Relaxed structures from a DFT study of these cases:
- the reaction Hf(NMe2)3* + F* + HNMe2(g) → Hf(NMe2)4* + HF(g) at a top Hf atom (originally bonded to 6 F) on amorphous HfOF2
- the reaction Hf(NMe2)4* → Hf vacancy + Hf(NMe2)4(g) at a top Hf atom (originally bonded to 6 F) on amorphous HfOF2
- the reaction Hf* + 4 F* → Hf vacancy + HfF4(g) at a top Hf atom (originally bonded to 6 F) on amorphous HfOF2
- the reaction Hf* + 4 F* + 4 HNMe2(g) → Hf vacancy + Hf(NMe2)4(g) + 4 HF(g) at a top Hf atom (originally bonded to 6 F) on amorphous HfOF2
- the reaction Hf(NMe2)3* + F* + Ga(NMe2)3(g) → Hf(NMe2)4* + GaF(NMe2)2(g) at a top Hf atom (originally bonded to 6 F) on amorphous HfOF2
- the reaction Hf* + 4 F* + 4 Ga(NMe2)3(g) → Hf vacancy + Hf(NMe2)4(g) + 4 GaF(NMe2)2(g) at a top Hf atom (originally bonded to 6 F) on amorphous HfOF2
- a top Hf atom (originally bonded to 6 F) carrying 3 NMe2 (the surface has 3 F fewer) on amorphous HfOF2
- a top Hf atom (originally bonded to 6 F) carrying 4 NMe2 (the surface has 4 F fewer) on amorphous HfOF2

They can include metastable forms and reference structures, such as a clean host or a free molecule. Learned potentials proposed many of the starting structures, and made any amorphous part.

A slab (C8F48H24Hf26N4O26), relaxed in r2SCAN+rVV10 with the first 36 atoms held:
136
Lattice="11.8 0 0 0 11.8 0 0 0 32.5" pbc="T T F"
F 8.302 3.018 6
F 3.425 2.494 6.614
F 1.346 1.052 7.099
F 0.21 4.776 7.08
F 6.943 0.965 7.198
F 10.165 1.207 7.404
F 5.303 10.45 7.397
O 11.278 10.572 7.471
O 2.032 9.123 7.688
Hf 8.49 2.426 7.787
F 11.496 7.227 7.981
Hf 2.991 1.745 8.289
F 5.58 5.36 8.307
F 3.144 11.524 8.331
F 10.253 3.521 8.374
Hf 11.736 0.439 8.486
Hf 0.27 9.194 8.462
Hf 3.799 9.376 8.499
O 4.122 7.472 8.623
O 7.626 3.801 8.783
Hf 11.379 5.32 8.775
F 4.939 1.356 8.904
F 7.758 10.149 8.856
Hf 6.371 11.631 8.862
F 3.465 3.66 9.016
F 1.748 5.72 8.99
F 9.46 5.774 9.131
O 8.056 1.02 9.328
O 1.35 1.747 9.431
Hf 3.831 5.732 9.371
F 10.28 8.85 9.618
Hf 7.201 5.455 9.745
O 7.505 7.398 9.68
O 0.691 10.729 9.743
O 5.174 10.18 9.813
O 10.751 1.074 10.111
F 0.066 4.182 10.318
F 2.772 9.298 10.322
F 11.455 6.603 10.54
Hf 8.431 8.886 10.452
O 5.388 5.467 10.71
F 6.27 0.198 10.917
F 9.193 10.882 11.009
Hf 8.97 1.09 11.116
Hf 0.356 2.321 11.158
F 3.134 6.318 11.191
F 3.439 11.608 11.203
F 7.269 2.526 11.32
F 9.837 2.865 11.447
O 2.168 3.115 11.622
F 8.014 5.075 11.553
F 4.819 8.155 11.698
O 7.053 9.579 11.745
Hf 1.55 10.487 11.769
F 4.638 2.488 11.949
Hf 5.06 10.322 11.872
O 0.488 8.81 11.956
O 0.872 0.614 12.072
O 9.211 8.089 12.137
Hf 11.157 7.266 12.441
Hf 4.884 6.224 12.552
F 7.793 0.724 12.891
F 10.202 0.675 12.963
Hf 6.311 2.117 13.026
F 6.067 4.326 13.015
O 3.257 9.984 12.959
O 11.784 2.879 13.087
O 10.047 5.511 13.128
O 6.731 6.769 13.104
F 5.35 0.252 13.168
Hf 3.037 3.053 13.267
O 3.544 4.95 13.441
O 0.718 6.01 13.352
Hf 7.57 8.659 13.494
Hf 8.054 5.294 13.801
O 0.745 10.758 13.81
F 7.911 3.089 13.851
O 5.704 9.418 13.869
Hf 0.103 0.95 14.022
O 4.027 7.203 14.172
F 2.128 1.464 14.272
Hf 11.328 4.455 14.299
F 10.971 8.176 14.346
F 4.839 2.466 14.405
F 8.627 9.953 14.45
Hf 3.858 9.114 14.638
F 1.724 3.96 14.689
Hf 2.293 6.171 14.722
F 8.532 7.163 14.678
O 1.908 8.229 15.081
F 9.538 4.5 15.268
Hf 0.386 9.509 15.31
F 11.291 2.475 15.361
F 6.981 5.109 15.373
F 11.11 11.608 15.602
F 0.333 5.645 15.776
H 9.105 0.612 16.313
F 2.943 5.705 16.447
F 4.209 9.844 16.37
F 1.57 10.602 16.515
H 3.122 2.052 16.571
H 9.15 10.123 16.724
H 9.328 8.364 16.822
H 3.137 0.33 17.006
H 8.883 2.18 17.1
H 1.348 3.463 17.218
N 11.11 9.475 17.169
C 8.965 1.098 17.278
C 2.811 1.317 17.328
C 9.65 9.318 17.257
H 11.491 7.381 17.433
N 1.379 1.37 17.555
H 8.002 0.759 17.689
H 1.06 8.454 17.834
Hf 0.023 11.652 17.848
C 11.771 8.35 17.867
C 1.014 2.725 17.959
H 11.735 2.825 18.073
N 10.05 0.793 18.196
H 3.366 1.577 18.244
H 9.325 9.339 18.303
H 1.494 2.994 18.911
H 11.49 8.331 18.923
H 9.649 2.503 19.375
C 9.778 1.416 19.483
H 2.493 0.029 19.733
N 0.53 11.09 19.726
H 8.853 1.025 19.931
H 10.431 10.262 20.1
H 10.598 1.246 20.182
C 1.794 11.318 20.395
C 11.39 10.42 20.601
H 2.257 10.372 20.711
H 11.765 9.442 20.938
H 1.665 0.135 21.297
H 11.191 11.015 21.505

A slab (C8F48H24Hf26N4O26), relaxed in r2SCAN+rVV10 with the first 36 atoms held:
136
Lattice="11.8 0 0 0 11.8 0 0 0 32.5" pbc="T T F"
F 8.302 3.018 6
F 3.425 2.494 6.614
F 1.346 1.052 7.099
F 0.21 4.776 7.08
F 6.943 0.965 7.198
F 10.165 1.207 7.404
F 5.303 10.45 7.397
O 11.278 10.572 7.471
O 2.032 9.123 7.688
Hf 8.49 2.426 7.787
F 11.496 7.227 7.981
Hf 2.991 1.745 8.289
F 5.58 5.36 8.307
F 3.144 11.524 8.331
F 10.253 3.521 8.374
Hf 11.736 0.439 8.486
Hf 0.27 9.194 8.462
Hf 3.799 9.376 8.499
O 4.122 7.472 8.623
O 7.626 3.801 8.783
Hf 11.379 5.32 8.775
F 4.939 1.356 8.904
F 7.758 10.149 8.856
Hf 6.371 11.631 8.862
F 3.465 3.66 9.016
F 1.748 5.72 8.99
F 9.46 5.774 9.131
O 8.056 1.02 9.328
O 1.35 1.747 9.431
Hf 3.831 5.732 9.371
F 10.28 8.85 9.618
Hf 7.201 5.455 9.745
O 7.505 7.398 9.68
O 0.691 10.729 9.743
O 5.174 10.18 9.813
O 10.751 1.074 10.111
F 2.772 9.283 10.31
F 11.791 4.218 10.355
Hf 8.428 8.885 10.468
F 11.439 6.612 10.555
O 5.385 5.451 10.723
F 6.327 0.158 10.904
F 9.169 10.91 11.042
Hf 8.935 1.118 11.131
Hf 0.351 2.342 11.096
F 3.124 6.296 11.198
F 3.455 11.595 11.185
F 7.285 2.474 11.389
O 2.201 3.243 11.359
F 9.95 2.851 11.527
F 8.003 5.08 11.558
F 4.823 8.109 11.702
Hf 1.587 10.486 11.741
O 7.048 9.543 11.767
O 0.545 8.778 11.921
Hf 5.049 10.293 11.894
O 1.019 0.714 12.08
O 9.231 8.095 12.155
Hf 11.179 7.293 12.454
Hf 4.843 6.189 12.576
F 4.385 2.319 12.834
F 7.88 0.701 12.945
F 10.283 0.792 12.945
O 3.24 9.952 12.949
O 0.355 2.983 13.105
F 6.03 4.228 13.08
O 10.066 5.512 13.146
O 6.697 6.735 13.133
F 5.446 0.161 13.152
Hf 6.388 2.074 13.248
Hf 2.564 3.179 13.18
O 0.725 6.007 13.403
O 3.467 4.917 13.476
Hf 7.528 8.634 13.522
O 0.592 10.762 13.644
F 8.133 3.174 13.696
Hf 8.059 5.287 13.801
O 5.67 9.4 13.884
Hf 0.178 0.953 13.978
O 3.986 7.211 14.158
F 2.132 1.491 14.43
Hf 11.309 4.523 14.371
F 11.059 8.3 14.353
F 8.553 9.896 14.567
F 8.548 7.159 14.676
Hf 3.847 9.124 14.74
Hf 2.306 6.165 14.789
F 1.651 4.054 14.941
F 6.132 2.024 15.111
O 1.891 8.147 15.093
F 11.19 2.479 15.237
Hf 0.573 9.583 15.236
F 9.538 4.578 15.344
F 6.992 5.063 15.37
F 2.37 10.522 15.619
F 11.442 11.635 15.699
F 0.188 5.753 15.83
H 8.928 0.21 15.971
H 8.718 1.959 16.178
F 4.533 9.227 16.533
F 2.892 5.805 16.566
C 8.752 0.998 16.707
H 9.58 9.83 16.687
H 10.056 8.149 16.925
H 7.756 0.831 17.14
H 2.098 2.771 17.129
C 10.192 9.167 17.307
N 11.624 9.574 17.27
H 3.256 0.583 17.404
N 9.779 1.008 17.73
H 0.448 2.944 17.742
H 0.508 7.605 17.754
C 1.416 2.479 17.938
N 1.283 1.037 18.022
Hf 11.422 11.706 18.048
C 0.622 8.639 18.099
H 1.683 8.897 18.052
C 2.565 0.388 18.234
H 9.585 3.064 18.183
H 9.816 9.194 18.336
H 2.457 11.098 18.297
C 9.576 2.087 18.684
H 1.82 2.899 18.869
H 0.299 8.696 19.143
H 3.044 0.729 19.162
H 8.616 1.988 19.208
H 10.367 2.09 19.444
H 9.082 11.135 19.902
N 11.184 11.158 19.995
H 1.429 11.137 20.497
C 9.889 10.956 20.617
H 9.78 9.931 21.005
C 0.451 10.985 20.959
H 0.442 9.977 21.401
H 9.741 11.638 21.467
H 0.363 11.701 21.789

A slab (C8F48H24Hf26N4O26), relaxed in r2SCAN+rVV10 with the first 36 atoms held:
136
Lattice="11.8 0 0 0 11.8 0 0 0 32.5" pbc="T T F"
F 8.302 3.018 6
F 3.425 2.494 6.614
F 1.346 1.052 7.099
F 0.21 4.776 7.08
F 6.943 0.965 7.198
F 10.165 1.207 7.404
F 5.303 10.45 7.397
O 11.278 10.572 7.471
O 2.032 9.123 7.688
Hf 8.49 2.426 7.787
F 11.496 7.227 7.981
Hf 2.991 1.745 8.289
F 5.58 5.36 8.307
F 3.144 11.524 8.331
F 10.253 3.521 8.374
Hf 11.736 0.439 8.486
Hf 0.27 9.194 8.462
Hf 3.799 9.376 8.499
O 4.122 7.472 8.623
O 7.626 3.801 8.783
Hf 11.379 5.32 8.775
F 4.939 1.356 8.904
F 7.758 10.149 8.856
Hf 6.371 11.631 8.862
F 3.465 3.66 9.016
F 1.748 5.72 8.99
F 9.46 5.774 9.131
O 8.056 1.02 9.328
O 1.35 1.747 9.431
Hf 3.831 5.732 9.371
F 10.28 8.85 9.618
Hf 7.201 5.455 9.745
O 7.505 7.398 9.68
O 0.691 10.729 9.743
O 5.174 10.18 9.813
O 10.751 1.074 10.111
F 2.773 9.284 10.311
F 11.781 4.211 10.353
Hf 8.429 8.885 10.465
F 11.44 6.606 10.554
O 5.385 5.454 10.722
F 6.319 0.165 10.905
F 9.172 10.911 11.046
Hf 8.938 1.117 11.132
Hf 0.354 2.34 11.099
F 3.124 6.297 11.198
F 3.452 11.592 11.184
F 7.29 2.481 11.378
O 2.193 3.254 11.355
F 9.954 2.847 11.537
F 8.006 5.081 11.557
F 4.823 8.114 11.702
Hf 1.579 10.478 11.74
O 7.049 9.547 11.762
O 0.548 8.77 11.899
Hf 5.044 10.295 11.894
O 1.019 0.707 12.085
O 9.23 8.088 12.147
Hf 11.18 7.292 12.453
Hf 4.842 6.191 12.575
F 4.386 2.332 12.756
F 7.87 0.706 12.943
F 10.282 0.799 12.968
O 3.233 9.955 12.953
O 0.363 2.98 13.109
F 6.025 4.238 13.069
O 10.07 5.508 13.141
O 6.698 6.737 13.131
F 5.433 0.168 13.153
Hf 6.372 2.08 13.223
Hf 2.571 3.184 13.174
O 0.728 6.005 13.403
O 3.47 4.921 13.48
Hf 7.529 8.633 13.512
O 0.539 10.745 13.643
F 8.117 3.172 13.694
Hf 8.061 5.286 13.797
O 5.675 9.41 13.879
Hf 0.19 0.951 13.983
O 3.98 7.218 14.154
F 11.088 8.306 14.335
F 2.157 1.486 14.404
Hf 11.313 4.521 14.367
F 8.609 9.86 14.541
F 8.55 7.155 14.669
Hf 3.851 9.128 14.744
Hf 2.305 6.171 14.794
F 1.658 4.05 14.944
F 6.046 2.071 15.078
O 1.891 8.155 15.118
F 11.185 2.47 15.233
F 9.542 4.579 15.338
Hf 0.574 9.601 15.256
F 6.995 5.062 15.366
F 2.392 10.524 15.621
F 0.193 5.747 15.83
F 11.735 11.711 15.815
H 8.442 1.995 15.946
H 7.33 11.523 15.99
H 9.472 8.786 16.544
F 4.588 9.232 16.516
F 2.898 5.816 16.569
C 8.68 1.796 16.995
H 10.59 7.493 16.993
C 7.7 11.404 17.015
N 8.912 0.376 17.227
H 1.868 0.71 17.209
H 9.566 2.383 17.239
N 11.371 9.478 17.188
H 7.872 10.336 17.169
H 1.475 2.437 17.259
C 10.253 8.502 17.251
H 7.839 2.164 17.596
H 6.902 11.724 17.699
C 1.48 1.507 17.846
H 1.043 8.043 17.823
Hf 10.662 11.502 17.937
C 0.66 9.031 18.103
H 1.497 9.739 18.089
H 9.838 8.475 18.264
N 0.162 1.188 18.351
H 2.197 1.648 18.668
H 11.403 3.191 18.758
H 0.285 8.972 19.129
C 11.469 2.212 19.256
H 8.242 10.28 19.441
H 10.469 1.96 19.624
N 10.235 10.851 19.816
H 0.323 2.326 20.132
C 8.957 10.335 20.263
H 0.324 11.349 20.598
H 9.055 9.326 20.691
C 11.171 10.928 20.923
H 8.516 10.973 21.042
H 11.365 9.937 21.361
H 10.779 11.563 21.732

A slab (C8F48H24Hf26N4O26), relaxed in r2SCAN+rVV10 with the first 36 atoms held:
136
Lattice="11.8 0 0 0 11.8 0 0 0 32.5" pbc="T T F"
F 8.302 3.018 6
F 3.425 2.494 6.614
F 1.346 1.052 7.099
F 0.21 4.776 7.08
F 6.943 0.965 7.198
F 10.165 1.207 7.404
F 5.303 10.45 7.397
O 11.278 10.572 7.471
O 2.032 9.123 7.688
Hf 8.49 2.426 7.787
F 11.496 7.227 7.981
Hf 2.991 1.745 8.289
F 5.58 5.36 8.307
F 3.144 11.524 8.331
F 10.253 3.521 8.374
Hf 11.736 0.439 8.486
Hf 0.27 9.194 8.462
Hf 3.799 9.376 8.499
O 4.122 7.472 8.623
O 7.626 3.801 8.783
Hf 11.379 5.32 8.775
F 4.939 1.356 8.904
F 7.758 10.149 8.856
Hf 6.371 11.631 8.862
F 3.465 3.66 9.016
F 1.748 5.72 8.99
F 9.46 5.774 9.131
O 8.056 1.02 9.328
O 1.35 1.747 9.431
Hf 3.831 5.732 9.371
F 10.28 8.85 9.618
Hf 7.201 5.455 9.745
O 7.505 7.398 9.68
O 0.691 10.729 9.743
O 5.174 10.18 9.813
O 10.751 1.074 10.111
F 0.048 4.155 10.295
F 2.75 9.287 10.299
Hf 8.43 8.882 10.467
O 5.377 5.447 10.728
F 11.374 6.505 10.695
F 6.322 0.177 10.904
F 9.162 10.913 11.046
Hf 8.957 1.123 11.137
Hf 0.385 2.303 11.117
F 3.089 6.335 11.172
F 3.46 11.624 11.171
F 7.312 2.509 11.408
O 2.241 3.215 11.369
F 8.029 5.106 11.545
F 10 2.854 11.56
F 4.793 8.153 11.656
O 7.031 9.549 11.73
Hf 1.575 10.466 11.771
O 0.493 8.761 11.9
Hf 5.038 10.351 11.886
O 1.043 0.663 12.083
O 9.215 8.056 12.152
Hf 4.792 6.272 12.526
Hf 11.138 7.372 12.554
F 4.466 2.42 12.758
F 10.347 0.775 12.926
O 3.238 9.953 12.898
F 7.914 0.738 12.963
O 0.452 2.948 13.121
O 6.629 6.801 13.098
F 5.457 0.234 13.16
Hf 2.617 3.198 13.188
F 6.059 4.317 13.182
Hf 6.431 2.107 13.28
O 3.454 4.98 13.447
O 9.937 5.413 13.436
Hf 7.478 8.729 13.521
O 0.64 6.022 13.602
F 8.162 3.235 13.721
Hf 7.944 5.378 13.745
O 0.6 10.725 13.721
O 5.643 9.497 13.852
Hf 0.239 0.894 14.01
O 3.992 7.278 14.133
F 8.616 10.05 14.274
F 2.209 1.513 14.391
Hf 11.349 4.41 14.359
F 11.114 8.298 14.395
F 8.439 7.248 14.662
Hf 2.356 6.262 14.771
Hf 3.81 9.202 14.756
F 1.654 4.135 14.983
F 6.031 2.178 15.115
F 10.987 2.455 15.116
O 1.89 8.207 15.112
H 9.209 0.053 15.377
F 7.481 4.967 15.533
Hf 0.532 9.679 15.479
F 2.507 10.602 15.537
H 8.667 1.69 15.828
F 0.251 0.094 15.908
C 8.704 0.638 16.144
F 11.238 5.132 16.12
H 7.663 0.277 16.182
F 10.482 9.977 16.268
F 4.69 9.106 16.461
F 2.745 5.897 16.59
H 11.523 7.915 17.08
N 9.364 0.505 17.415
H 11.629 2.192 17.463
N 0.82 9.682 17.623
H 1.328 7.616 17.782
C 0.45 8.265 17.835
H 1.509 2.231 18.039
H 2.88 9.305 18.001
H 8.913 2.472 18.066
H 2.387 11.008 18.079
Hf 10.885 11.171 18.142
C 0.46 2.094 18.347
C 2.083 9.988 18.308
C 8.804 1.427 18.392
H 7.732 1.241 18.549
H 11.744 8.1 18.79
N 0.249 0.81 18.992
H 0.213 2.924 19.025
H 8.044 10.491 19.035
H 9.303 1.326 19.361
H 1.973 9.904 19.396
N 10.021 10.139 19.651
H 8.284 8.963 19.898
C 8.587 10.018 19.854
H 2.052 0.842 20.107
C 0.964 0.747 20.247
H 0.03 9.557 20.564
C 10.75 9.508 20.73
H 10.482 8.446 20.832
H 8.273 10.491 20.796
H 0.778 11.604 20.765
H 0.655 1.558 20.923
H 10.545 9.99 21.697

A slab (C8F48H24Hf26N4O26), relaxed in r2SCAN+rVV10 with the first 36 atoms held:
136
Lattice="11.8 0 0 0 11.8 0 0 0 32.5" pbc="T T F"
F 8.302 3.018 6
F 3.425 2.494 6.614
F 1.346 1.052 7.099
F 0.21 4.776 7.08
F 6.943 0.965 7.198
F 10.165 1.207 7.404
F 5.303 10.45 7.397
O 11.278 10.572 7.471
O 2.032 9.123 7.688
Hf 8.49 2.426 7.787
F 11.496 7.227 7.981
Hf 2.991 1.745 8.289
F 5.58 5.36 8.307
F 3.144 11.524 8.331
F 10.253 3.521 8.374
Hf 11.736 0.439 8.486
Hf 0.27 9.194 8.462
Hf 3.799 9.376 8.499
O 4.122 7.472 8.623
O 7.626 3.801 8.783
Hf 11.379 5.32 8.775
F 4.939 1.356 8.904
F 7.758 10.149 8.856
Hf 6.371 11.631 8.862
F 3.465 3.66 9.016
F 1.748 5.72 8.99
F 9.46 5.774 9.131
O 8.056 1.02 9.328
O 1.35 1.747 9.431
Hf 3.831 5.732 9.371
F 10.28 8.85 9.618
Hf 7.201 5.455 9.745
O 7.505 7.398 9.68
O 0.691 10.729 9.743
O 5.174 10.18 9.813
O 10.751 1.074 10.111
F 0.016 4.179 10.33
F 2.776 9.268 10.308
F 11.441 6.582 10.537
Hf 8.431 8.888 10.476
O 5.396 5.474 10.722
F 6.348 0.129 10.893
Hf 8.931 1.135 11.131
Hf 0.398 2.323 11.135
F 9.169 10.912 11.071
F 3.146 6.358 11.182
F 3.435 11.582 11.171
O 2.238 3.155 11.414
F 7.272 2.476 11.469
F 9.94 2.842 11.564
F 8.009 5.109 11.571
F 4.882 8.158 11.704
Hf 1.555 10.451 11.727
O 7.066 9.554 11.811
O 0.513 8.748 11.86
Hf 5.041 10.322 11.864
O 0.968 0.623 12.063
F 4.637 2.482 12.074
O 9.232 8.094 12.169
Hf 11.199 7.246 12.438
Hf 4.852 6.218 12.558
F 7.814 0.686 12.903
O 3.249 9.932 12.919
F 10.276 0.763 13.02
F 5.346 0.238 13.08
O 0.353 2.903 13.122
O 10.106 5.451 13.106
Hf 2.884 3.061 13.175
F 6.082 4.358 13.153
O 6.719 6.781 13.174
Hf 6.29 2.098 13.31
O 0.759 5.972 13.343
O 3.507 4.947 13.393
Hf 7.493 8.577 13.535
O 0.616 10.67 13.683
H 8.727 10.95 13.718
F 8.053 3.172 13.767
Hf 8.127 5.269 13.778
O 5.696 9.517 13.94
Hf 0.237 0.904 14.003
O 3.974 7.29 14.085
H 9.745 9.557 14.135
F 2.209 1.392 14.333
Hf 11.402 4.445 14.31
F 11.155 8.177 14.348
F 4.584 2.535 14.4
C 9.114 10.354 14.544
F 8.668 7.163 14.61
Hf 2.335 6.149 14.716
Hf 3.725 9.204 14.734
F 1.799 3.981 14.832
H 8.808 1.035 14.896
O 1.901 8.141 15.097
H 9.753 11.013 15.133
F 11.26 2.439 15.282
F 9.61 4.522 15.284
N 6.747 1.263 15.406
F 7.125 5.157 15.426
Hf 0.524 9.565 15.356
N 8.023 9.821 15.36
F 4.418 11.269 15.366
C 8.194 1.315 15.741
H 6.426 7.541 15.654
F 0.343 5.648 15.779
F 11.73 11.668 15.793
F 2.301 10.37 15.922
H 8.494 2.322 16.04
Hf 6.245 10.842 16.021
H 6.241 3.201 16.183
C 6.101 2.145 16.431
H 5.036 1.946 16.51
F 3.057 5.785 16.458
H 5.097 6.791 16.508
C 5.776 7.646 16.522
H 8.944 8.269 16.514
N 5.039 8.924 16.524
H 8.432 0.66 16.598
C 8.517 9.265 16.636
F 11.414 9.277 17.023
H 9.275 9.917 17.07
H 7.688 9.17 17.349
H 6.568 1.971 17.401
H 6.407 7.546 17.412
H 4.232 0.121 17.827
H 3.613 8.027 17.821
C 4.239 8.926 17.768
H 3.594 9.799 17.822
N 6.278 11.372 17.968
C 5.043 0.084 18.557
H 4.896 8.928 18.646
H 8.289 11.075 18.56
H 5.19 1.102 18.938
C 7.33 11.389 18.968
H 7.459 0.602 19.371
H 4.718 11.257 19.395
H 7.088 10.73 19.813

A slab (C8F48H24Hf26N4O26), relaxed in r2SCAN+rVV10 with the first 36 atoms held:
136
Lattice="11.8 0 0 0 11.8 0 0 0 32.5" pbc="T T F"
F 8.302 3.018 6
F 3.425 2.494 6.614
F 1.346 1.052 7.099
F 0.21 4.776 7.08
F 6.943 0.965 7.198
F 10.165 1.207 7.404
F 5.303 10.45 7.397
O 11.278 10.572 7.471
O 2.032 9.123 7.688
Hf 8.49 2.426 7.787
F 11.496 7.227 7.981
Hf 2.991 1.745 8.289
F 5.58 5.36 8.307
F 3.144 11.524 8.331
F 10.253 3.521 8.374
Hf 11.736 0.439 8.486
Hf 0.27 9.194 8.462
Hf 3.799 9.376 8.499
O 4.122 7.472 8.623
O 7.626 3.801 8.783
Hf 11.379 5.32 8.775
F 4.939 1.356 8.904
F 7.758 10.149 8.856
Hf 6.371 11.631 8.862
F 3.465 3.66 9.016
F 1.748 5.72 8.99
F 9.46 5.774 9.131
O 8.056 1.02 9.328
O 1.35 1.747 9.431
Hf 3.831 5.732 9.371
F 10.28 8.85 9.618
Hf 7.201 5.455 9.745
O 7.505 7.398 9.68
O 0.691 10.729 9.743
O 5.174 10.18 9.813
O 10.751 1.074 10.111
F 0.108 4.188 10.304
F 2.787 9.295 10.309
Hf 8.431 8.897 10.456
F 11.391 6.575 10.576
O 5.396 5.437 10.712
F 6.276 0.162 10.909
F 9.197 10.884 10.993
Hf 8.945 1.102 11.126
Hf 0.356 2.326 11.142
F 3.154 6.313 11.195
F 3.442 11.613 11.21
F 9.856 2.874 11.416
F 7.313 2.432 11.544
O 2.203 3.093 11.591
F 8.008 5.134 11.569
F 4.867 8.134 11.667
Hf 1.543 10.477 11.73
O 7.061 9.584 11.77
O 0.522 8.759 11.853
Hf 5.031 10.317 11.865
O 0.931 0.641 12.052
F 4.782 2.437 12.136
O 9.22 8.176 12.196
Hf 4.907 6.194 12.541
Hf 11.179 7.3 12.466
F 7.827 0.532 12.88
O 3.229 9.928 12.92
F 10.231 0.685 12.965
O 11.791 2.877 13.078
O 10.066 5.531 13.143
F 5.338 0.193 13.229
Hf 3.109 3.007 13.214
F 6.135 4.427 13.167
O 6.74 6.848 13.152
Hf 6.447 1.984 13.391
O 3.579 4.917 13.407
O 0.725 6.007 13.358
Hf 7.522 8.655 13.501
O 0.622 10.704 13.654
F 8.088 3.197 13.8
Hf 8.107 5.338 13.805
O 5.634 9.465 13.838
Hf 0.166 0.929 13.983
O 3.981 7.21 14.074
F 2.185 1.432 14.269
Hf 11.371 4.445 14.29
F 11.086 8.351 14.338
F 4.805 2.498 14.523
F 8.632 7.256 14.647
Hf 3.793 9.085 14.646
F 1.777 3.919 14.655
Hf 2.325 6.093 14.703
H 8.856 0.137 14.837
O 1.916 8.099 15.109
F 7.849 9.897 15.105
H 9.118 1.833 15.3
F 9.61 4.518 15.302
Hf 0.594 9.59 15.32
F 11.416 2.461 15.38
C 8.562 0.921 15.524
N 7.09 1.18 15.453
F 7.118 5.267 15.458
F 2.487 10.449 15.645
H 4.094 0.709 15.822
F 0.43 5.566 15.794
H 6.506 7.81 15.762
F 11.702 11.651 15.754
H 7.5 3.154 16.166
C 6.888 2.293 16.435
F 3.117 5.673 16.402
H 8.858 0.628 16.538
H 5.851 2.603 16.483
H 5.111 7.041 16.503
N 5.032 9.194 16.53
Hf 6.418 11.001 16.503
C 5.781 7.905 16.569
C 3.994 0.846 16.904
H 3.977 1.927 17.093
F 11.614 9.341 17.054
H 3.016 0.442 17.19
H 8.309 8.73 17.194
H 7.201 1.983 17.436
H 6.334 7.813 17.508
N 5.068 0.18 17.621
H 3.533 8.238 17.708
C 4.145 9.15 17.723
H 3.493 10.017 17.753
C 8.51 9.395 18.033
H 9.573 9.651 17.995
N 7.691 10.604 17.98
H 4.739 9.131 18.643
H 9.187 0.017 18.837
H 7.541 0.66 18.982
H 8.323 8.842 18.961
C 8.134 11.546 18.995
C 4.878 0.302 19.05
H 3.862 11.795 19.335
H 5.003 1.343 19.381
H 5.583 11.476 19.594
H 8.054 11.106 19.997
